DFT results

SrPdGa3 in Cmcm, r2SCAN structure, axes c < a < b by LAK => mean Fermi velocity 7.35 ×10⁵ m/s
Hf3Al3C5 in P6_3/mmc, No. 194, r2SCAN-relaxed structure by DFT (r2SCAN) => mean Fermi velocity 8.89 ×10⁵ m/s
Pd3Bi2S2 in I2_13, No. 199, r2SCAN-relaxed structure by r2SCAN+SOC => mean Fermi velocity 5.40 ×10⁵ m/s
LaAlSi2 in P-3m1, r2SCAN structure by LAK => mean Fermi velocity 7.10 ×10⁵ m/s
Sr2Bi3 in Pnna, No. 52, crystal structure from r²SCAN, lattice constants ordered c < b < a by hybrid DFT (HSE06) (remark: without dispersion, so weakly bound layers or chains may lie too far apart) => mean Fermi velocity 7.71 ×10⁵ m/s
CsCl-type TiFe, r2SCAN-relaxed structure by DFT (r2SCAN) => mean Fermi velocity 6.07 ×10⁵ m/s
antiperovskite La3PbC, r2SCAN-relaxed structure by hybrid DFT (HSE06) => mean Fermi velocity 5.19 ×10⁵ m/s
Lu5Ni2In4 in Pbam, No. 55, r²SCAN geometry, c < a < b setting by r2SCAN+SOC => mean Fermi velocity 4.45 ×10⁵ m/s
B2 LaIn, r2SCAN-relaxed structure by DFT (r2SCAN) (remark: the lattice has imaginary phonons at 295 K in one or more functionals) => mean Fermi velocity 6.66 ×10⁵ m/s
CuAu-type NbIr, r2SCAN-relaxed structure by LAK (remark: the lattice has imaginary phonons at 295 K in one or more functionals) => mean Fermi velocity 7.49 ×10⁵ m/s
Zr3Te in I-4, r2SCAN structure by DFT-PBEsol => mean Fermi velocity 1.56 ×10⁵ m/s
ScGe in Cmcm, No. 63, r²SCAN geometry, c < a < b setting by hybrid DFT (HSE06) => mean Fermi velocity 6.23 ×10⁵ m/s
AlB2-type CaGa2 in P6/mmm, No. 191, r2SCAN-relaxed structure by LAK (remark: the lattice has imaginary phonons at 295 K in one or more functionals) => mean Fermi velocity 6.86 ×10⁵ m/s
Mo2Ni6P3 in Pmmn, No. 59, r2SCAN cell and atomic positions, with b > c > a by r2SCAN+SOC => mean Fermi velocity 1.78 ×10⁵ m/s
orthorhombic CuS in Cmcm, r2SCAN structure, axes a < b < c by DFT (r2SCAN) => mean Fermi velocity 5.24 ×10⁵ m/s
MAX-phase V2GeC, r2SCAN-relaxed structure by hybrid DFT (HSE06) => mean Fermi velocity 4.87 ×10⁵ m/s
θ-TaN in P-6m2, No. 187, r2SCAN-relaxed structure by LAK (remark: its Fermi surface is small, so slight doping could change this greatly) => mean Fermi velocity 4.66 ×10⁵ m/s
Y4Co3Ga16 in P4/mmm, No. 123, r2SCAN-relaxed structure by DFT-PBEsol => mean Fermi velocity 5.54 ×10⁵ m/s
A15 Mo3Al in Pm-3n, No. 223, r2SCAN-relaxed structure by hybrid DFT (HSE06) => mean Fermi velocity 5.95 ×10⁵ m/s
WAs2 in C2/m, No. 12, r2SCAN-relaxed structure, b < c < a by DFT (r2SCAN) => mean Fermi velocity 4.56 ×10⁵ m/s
La3Pd4Zn4 in Immm, No. 71, r²SCAN geometry, a < b < c setting by LAK => mean Fermi velocity 4.91 ×10⁵ m/s
TiAl2 in I4_1/amd, No. 141, r2SCAN-relaxed structure by DFT (r2SCAN) => mean Fermi velocity 4.88 ×10⁵ m/s
SrTl in Pm-3m, No. 221, r2SCAN-relaxed structure by DFT-PBEsol => mean Fermi velocity 8.29 ×10⁵ m/s
Pd5Al3 in Pbam, r2SCAN structure, axes c < a < b by hybrid DFT (HSE06) => mean Fermi velocity 6.19 ×10⁵ m/s
Sr2Cu2O5 in Pbam, No. 55, r²SCAN geometry, c < a < b setting by LAK (remark: it has a gap, or nearly one, in some functional, so may be no metal) => mean Fermi velocity 2.37 ×10⁵ m/s
PtHg2 in P4/mmm, No. 123, r2SCAN-relaxed structure by DFT (r2SCAN) (remark: the lattice has imaginary phonons at 295 K in one or more functionals) => mean Fermi velocity 11.5 ×10⁵ m/s
LaRuSi2 in P2_1/m, No. 11, crystal structure from r2SCAN, cell edges b, a, c in order of increasing length by r2SCAN+SOC => mean Fermi velocity 4.95 ×10⁵ m/s
Cu2Sb in P4/nmm, No. 129, r2SCAN-relaxed structure by DFT (r2SCAN) => mean Fermi velocity 10.1 ×10⁵ m/s
Lu5Ge3C in P6_3/mcm, No. 193, r2SCAN-relaxed structure by hybrid DFT (HSE06) => mean Fermi velocity 3.26 ×10⁵ m/s
Ta3S2 in Aem2, No. 39, r²SCAN geometry, c < a < b setting by r2SCAN+SOC (remark: its Fermi surface is small, so slight doping could change this greatly) => mean Fermi velocity 1.99 ×10⁵ m/s
Hf2PbC MAX phase, r2SCAN-relaxed structure by DFT (r2SCAN) => mean Fermi velocity 7.69 ×10⁵ m/s
NiPdTe in Pnma, No. 62, r2SCAN-relaxed structure, b < c < a by DFT (r2SCAN) => mean Fermi velocity 4.49 ×10⁵ m/s